First-principles data

At the HSE06 level, a Co-on-La substitution in A-La2O3 (charge +1, spin 5/2, about C3v symmetry, nucleus: La with 7 O at 2.32 to 2.72 Å, 3.35 Å from the atom with the most spin, mean of 3 alike) (remark: hardly checked against measurements for such a metal; the isotropic part lacks core polarization) shows an isotropic ¹³⁹La hyperfine coupling a of 7.87 MHz and an axial ¹³⁹La hyperfine coupling b (A∥ = a + 2b) of 1.93 MHz.